Calculated properties

Compound  Symmetry  Functional  Result
tetragonal KTlCl4  I41/a  r²SCAN+rVV10  electrons per atom (filled shells, K 3p) 6.0; band centre from the valence band top (filled shells, K 3p) -10.86 eV; electrons per atom (filled shells, Tl 6s) 1.0; band centre from the valence band top (filled shells, Tl 6s) -5.63 eV; electrons per atom (filled shells, Tl 6p) 1.3; electrons per atom (filled shells, Cl 3p) 5.5
Y2ScAu2  P4/mbm  r²SCAN  electrons per atom (filled shells, Y 4d) 2.2; band centre from the Fermi level (filled shells, Y 4d) -2.16 eV; electrons per atom (filled shells, Sc 3d) 1.7; band centre from the Fermi level (filled shells, Sc 3d) -1.10 eV; electrons per atom (filled shells, Au 5d) 9.5; band centre from the Fermi level (filled shells, Au 5d) -5.17 eV
tetragonal Ba5AgGa2  I4/mcm  r²SCAN  electrons per atom (filled shells, Ba 5p) 6.0; band centre from the Fermi level (filled shells, Ba 5p) -14.40 eV; electrons per atom (filled shells, Ag 4d) 9.9; band centre from the Fermi level (filled shells, Ag 4d) -4.66 eV; electrons per atom (filled shells, Ga 4s) 1.5; band centre from the Fermi level (filled shells, Ga 4s) -5.58 eV
La5Ge3  P63/mcm  r²SCAN  electrons per atom (filled shells, Ge 4p) 3.0; band centre from the Fermi level (filled shells, Ge 4p) -1.65 eV
Cs2LaBiS4  P2/m  r²SCAN+rVV10  electrons per atom (filled shells, Cs 5p) 6.0; band centre from the valence band top (filled shells, Cs 5p) -8.06 eV; electrons per atom (filled shells, La 5d) 1.7; electrons per atom (filled shells, La 4f) 0.2; band centre from the valence band top (filled shells, La 4f) -0.92 eV; electrons per atom (filled shells, Bi 6s) 2.0
Fe4RuAl5  P4/mmm  r²SCAN  electrons per atom (filled shells, Fe 3d) 6.9; band centre from the Fermi level (filled shells, Fe 3d) -2.35 eV; electrons per atom (filled shells, Ru 4d) 7.7; band centre from the Fermi level (filled shells, Ru 4d) -2.41 eV; electrons per atom (filled shells, Al 3p) 2.3; band centre from the Fermi level (filled shells, Al 3p) -4.03 eV
trigonal Ta3V8Sn  P3m1  r²SCAN  electrons per atom (filled shells, Sn 5p) 3.1; band centre from the Fermi level (filled shells, Sn 5p) -3.66 eV
monoclinic La4AuIn  P21/m  r²SCAN  electrons per atom (filled shells, In 5s) 1.2; band centre from the Fermi level (filled shells, In 5s) -5.31 eV; electrons per atom (filled shells, In 5p) 2.1; band centre from the Fermi level (filled shells, In 5p) -1.33 eV
tetragonal ErCu2Si2  I4/mmm  r²SCAN  electrons per atom (filled shells, Er 5d) 2.4; band centre from the Fermi level (filled shells, Er 5d) -3.15 eV; electrons per atom (filled shells, Cu 3d) 9.7; band centre from the Fermi level (filled shells, Cu 3d) -3.97 eV; electrons per atom (filled shells, Si 3p) 3.2; band centre from the Fermi level (filled shells, Si 3p) -3.81 eV
MgPd2Al3  P6/mmm  r²SCAN  electrons per atom (filled shells, Pd 4d) 9.4; band centre from the Fermi level (filled shells, Pd 4d) -4.19 eV; electrons per atom (filled shells, Al 3p) 2.4; band centre from the Fermi level (filled shells, Al 3p) -3.70 eV
trigonal Pb2(BO3)Br  P321  r²SCAN  electrons per atom (filled shells, Pb 6s) 1.8; band centre from the valence band top (filled shells, Pb 6s) -5.59 eV; electrons per atom (filled shells, Pb 6p) 1.0; band centre from the valence band top (filled shells, Pb 6p) -2.72 eV; electrons per atom (filled shells, B 2p) 1.0; band centre from the valence band top (filled shells, B 2p) -4.67 eV
trigonal SrLaNi2P2  P-3m1  r²SCAN  electrons per atom (filled shells, La 5d) 2.2; electrons per atom (filled shells, La 4f) 0.2; band centre from the Fermi level (filled shells, La 4f) -1.81 eV; electrons per atom (filled shells, Ni 3d) 8.9; band centre from the Fermi level (filled shells, Ni 3d) -1.70 eV; electrons per atom (filled shells, P 3p) 4.2
Na2ZrOsO6  Fm-3m  r²SCAN  electrons per atom (filled shells, Zr 4d) 1.9; band centre from the Fermi level (filled shells, Zr 4d) -4.63 eV; electrons per atom (filled shells, Os 5d) 5.0; band centre from the Fermi level (filled shells, Os 5d) -5.70 eV; electrons per atom (filled shells, O 2p) 4.9; band centre from the Fermi level (filled shells, O 2p) -3.93 eV
monoclinic C14H12Ag2N2O4  C2/c  r²SCAN+rVV10  electrons per atom (filled shells, N 2p) 3.5; band centre from the valence band top (filled shells, N 2p) -5.16 eV; electrons per atom (filled shells, H 1s) 0.7; band centre from the valence band top (filled shells, H 1s) -6.07 eV
orthorhombic BaNi4As2  Cmmm  r²SCAN  electrons per atom (filled shells, Ba 5p) 6.0; band centre from the Fermi level (filled shells, Ba 5p) -14.11 eV; electrons per atom (filled shells, Ni 3d) 8.9; band centre from the Fermi level (filled shells, Ni 3d) -2.01 eV; electrons per atom (filled shells, As 4s) 1.7; band centre from the Fermi level (filled shells, As 4s) -11.67 eV
orthorhombic PbTm2Se4  Pnma  r²SCAN+rVV10  electrons per atom (filled shells, Pb 6s) 2.0; band centre from the valence band top (filled shells, Pb 6s) -7.17 eV; electrons per atom (filled shells, Pb 6p) 1.4; electrons per atom (filled shells, Tm 5d) 1.8; electrons per atom (filled shells, Se 4p) 4.7; band centre from the valence band top (filled shells, Se 4p) -1.94 eV
hexagonal PdGa6Ge2  P-62m  r²SCAN  electrons per atom (filled shells, Pd 4d) 9.2; band centre from the Fermi level (filled shells, Pd 4d) -4.25 eV; electrons per atom (filled shells, Ga 4s) 1.2; band centre from the Fermi level (filled shells, Ga 4s) -5.55 eV; electrons per atom (filled shells, Ga 4p) 1.8; band centre from the Fermi level (filled shells, Ga 4p) -4.53 eV
Ba2Pd6ZnAs  C2/m  r²SCAN  electrons per atom (filled shells, As 4s) 1.6; band centre from the Fermi level (filled shells, As 4s) -11.84 eV; electrons per atom (filled shells, As 4p) 3.8; band centre from the Fermi level (filled shells, As 4p) -3.86 eV
hexagonal Ca2Au3In6  P-62m  r²SCAN  electrons per atom (filled shells, Au 5d) 9.6; band centre from the Fermi level (filled shells, Au 5d) -4.92 eV; electrons per atom (filled shells, In 5s) 1.2; band centre from the Fermi level (filled shells, In 5s) -5.55 eV; electrons per atom (filled shells, In 5p) 2.3; band centre from the Fermi level (filled shells, In 5p) -3.03 eV
tetragonal SrIrAgGe  P4/nmm  r²SCAN  electrons per atom (filled shells, Ge 4p) 3.2; band centre from the Fermi level (filled shells, Ge 4p) -3.58 eV
monoclinic Tl3ThCl7  Cm  r²SCAN+rVV10  electrons per atom (filled shells, Cl 3p) 5.4; band centre from the valence band top (filled shells, Cl 3p) -1.74 eV
trigonal SrPdPt2Ga2  P-3m1  r²SCAN  electrons per atom (filled shells, Pd 4d) 9.3; band centre from the Fermi level (filled shells, Pd 4d) -2.88 eV; electrons per atom (filled shells, Pt 5d) 9.1; band centre from the Fermi level (filled shells, Pt 5d) -3.30 eV; electrons per atom (filled shells, Ga 4s) 1.3; band centre from the Fermi level (filled shells, Ga 4s) -6.72 eV
tetragonal PtAsO4  I41md  r²SCAN  electrons per atom (filled shells, O 2p) 4.8; band centre from the Fermi level (filled shells, O 2p) -5.54 eV
TaFe4Ni  F-43m  r²SCAN  electrons per atom (filled shells, Ta 5d) 4.1; band centre from the Fermi level (filled shells, Ta 5d) -2.84 eV; electrons per atom (filled shells, Fe 3d) 6.8; band centre from the Fermi level (filled shells, Fe 3d) -2.68 eV; electrons per atom (filled shells, Ni 3d) 8.8; band centre from the Fermi level (filled shells, Ni 3d) -2.18 eV
tetragonal Ga2Sn2Bi  P4/mbm  r²SCAN+rVV10  electrons per atom (filled shells, Sn 5p) 2.4; band centre from the Fermi level (filled shells, Sn 5p) -3.52 eV; electrons per atom (filled shells, Bi 6s) 1.9; band centre from the Fermi level (filled shells, Bi 6s) -10.73 eV; electrons per atom (filled shells, Bi 6p) 3.0; band centre from the Fermi level (filled shells, Bi 6p) -2.63 eV
orthorhombic CePdGe  Pnma  r²SCAN  electrons per atom (filled shells, Ce 5d) 2.1; band centre from the Fermi level (filled shells, Ce 5d) -2.57 eV; electrons per atom (filled shells, Ce 4f) 1.2; band centre from the Fermi level (filled shells, Ce 4f) -0.31 eV; electrons per atom (filled shells, Pd 4d) 9.2; band centre from the Fermi level (filled shells, Pd 4d) -3.32 eV
monoclinic Na2CaUTe4  P2/m  r²SCAN+rVV10  electrons per atom (filled shells, U 6d) 2.4; electrons per atom (filled shells, U 5f) 2.9; band centre from the Fermi level (filled shells, U 5f) -1.13 eV; electrons per atom (filled shells, Te 5s) 1.7; band centre from the Fermi level (filled shells, Te 5s) -10.72 eV; electrons per atom (filled shells, Te 5p) 4.8
monoclinic Ca4FeAl5Si6O24(OH)2  Pm  r²SCAN+U  electrons per atom (filled shells, Fe 3d) 5.6; band centre from the valence band top (filled shells, Fe 3d) -5.67 eV; electrons per atom (filled shells, Al 3p) 0.7; band centre from the valence band top (filled shells, Al 3p) -4.49 eV; electrons per atom (filled shells, H 1s) 0.4; band centre from the valence band top (filled shells, H 1s) -6.57 eV
rhombohedral Pt3Se2  R32  r²SCAN  electrons per atom (filled shells, Pt 5d) 8.9; band centre from the Fermi level (filled shells, Pt 5d) -3.44 eV; electrons per atom (filled shells, Se 4p) 4.2; band centre from the Fermi level (filled shells, Se 4p) -5.39 eV
GdRh4Cd  F-43m  r²SCAN  electrons per atom (filled shells, Cd 4d) 9.9; band centre from the Fermi level (filled shells, Cd 4d) -8.84 eV
tetragonal CaY2Ag3  P4/mmm  r²SCAN  electrons per atom (filled shells, Y 4d) 2.2; band centre from the Fermi level (filled shells, Y 4d) -1.86 eV; electrons per atom (filled shells, Ag 4d) 9.8; band centre from the Fermi level (filled shells, Ag 4d) -5.15 eV
triclinic Cu2NiV3(PO4)6  P1  r²SCAN+U  electrons per atom (filled shells, P 3p) 1.0; band centre from the valence band top (filled shells, P 3p) -6.19 eV; electrons per atom (filled shells, O 2p) 5.0; band centre from the valence band top (filled shells, O 2p) -4.03 eV